First-principles data

Within rev-vdW-DF2, rutile IrO$_{2}$ is found to have a highest phonon frequency, without LO-TO splitting of 750 cm-1, a zero-point energy of 0.078 eV/atom and a vibrational entropy at 298 K per mole of formula units of 48.7 J/(mol K). Randomly distributed C_Si substitutional defects in NiSi (space group Pnma) (c = 12.0/100 per lattice site, or 24% relative to Si sites only) was studied in r2SCAN on PBEsol geometries (remark: many defects may have changed form on relaxing; not fully relaxed), where its density of states at the Fermi level equals 0.31 states/(eV atom). Within HSE06, a substitutional Rh impurity at the Al site in corundum (Al$_{2}$O$_{3}$) (ground-state configuration in each charge state) (remark: the supercell may bias an open shell's anisotropy; not checked against measurements) is found to have a slope of the formation energy with tensile biaxial strain in the (001) plane (charge +1, Fermi level at the valence band top) of -52 meV/% and a slope of the formation energy with tensile strain under uniaxial stress along [100] (charge +1, Fermi level at the valence band top) of -18 meV/%. Within LC-ωPBE-D3(BJ)/SMD//B3LYP-D4, the aqueous reaction CH3C(O)OOH + SiHF2(SiH3) → CH3COOH + SiHF2(OSiH3) (undissociated molecules at 1 mol/L in pure water, no explicit solvent) (remark: checked against only a few measurements) is found to have a Gibbs energy of reaction at 25 °C of -544.7 kJ/mol. Within transition-state theory on HSE06-D3(BJ)//r2SCAN+rVV10, trichloro(cyclopentadienyl)hafnium adsorbed on dimerized Si(100)-(2×1) surface saturated with one H atom per dimer atom (1.18 nm² supercell) (remark: not checked against measurements) is found to have a log10 of the rate constant of molecular desorption in s⁻¹ (150 °C) of 10.8, a log10 of the rate constant of molecular desorption in s⁻¹ (250 °C) of 12.1 and a log10 of the rate constant of molecular desorption in s⁻¹ (350 °C) of 13.0. O trapped at a vacancy of Sc in Al3Sc (space group Pm-3m) (O next to 3 Al, including the vacancy's formation, O taken from O2 gas, removed Sc referred to the pure element) was studied in PBEsol on rescaled r2SCAN geometries (remark: not checked against measurements), where its solution energy (without zero-point energy) equals -0.63 eV and its solution energy (with zero-point energy from r2SCAN) equals -0.59 eV. The reaction HBr(g) → HBr(surface, split or whole) on bare m-HfO$_{2}$(001) + 2.8 HBr(ads)/nm² in a rearranged geometry (1.05 nm² surface cell) was studied in HSE06//r2SCAN+rVV10 (remark: not checked against measurements), where its mean reaction energy (from zero up to this coverage) equals -1.77 eV and its mean reaction energy (from 0.9 per nm² up to this coverage) equals -1.40 eV. hydroxylated monoclinic ZrO2(-111), with 4.5 bridging OH per nm², after replacing 3.0 OH per nm² by Br (1.33 nm² cell) was studied in r2SCAN+rVV10, where its shift of the vacuum level from the unmodified surface (against the potential deep in the slab) equals 1.25 eV. selenium diffusion along the Σ5 (310)[001] symmetric tilt grain boundary in fcc silver was studied in RPBE (remark: the same calculation in r2SCAN missed its lab check), where its activation energy including any defect formation (along [1-30]) equals 0.75 eV. Within ωB97M-V//ωB97X-D3(BJ), the gas-phase dissociation SiF3(dmp)⁺ (rearranged) → SiF2(dmp)⁺ + F (dmp: 3-dimethylaminopropyl) (remark: not checked against measurements) is found to have a dissociation energy at 0 K of 3.33 eV. Within transition-state theory on r2SCAN+rVV10, Mo(CO)6 adsorbed on (2×1)-O/Mo(110) with 1/2 ML of O at 3-fold sites (1.12 nm² supercell) (remark: not checked against measurements) is found to have a Arrhenius activation energy of molecular desorption (250 °C) of 0.83 eV, a log10 of the prefactor of molecular desorption in s⁻¹ (250 °C) of 18.7, a log10 of the rate constant of molecular desorption in s⁻¹ (150 °C) of 8.7, a log10 of the rate constant of molecular desorption in s⁻¹ (250 °C) of 10.7, a log10 of the rate constant of molecular desorption in s⁻¹ (350 °C) of 11.9 and a log10 of the rate constant of molecular desorption in s⁻¹ (450 °C) of 12.8. Within binary-encounter-Bethe (BEB) theory on Hartree-Fock orbitals with an ωB97M-V threshold, gaseous Sb4 (name: tetraantimony) (remark: not checked against measurements) is found to have a total electron-impact ionization cross section at 8 eV of 0.0147 Å², a total electron-impact ionization cross section at 10 eV of 2.64 Å², a total electron-impact ionization cross section at 12 eV of 6.24 Å², a total electron-impact ionization cross section at 15 eV of 10.5 Å², a total electron-impact ionization cross section at 20 eV of 15.4 Å² and a total electron-impact ionization cross section at 30 eV of 20.1 Å².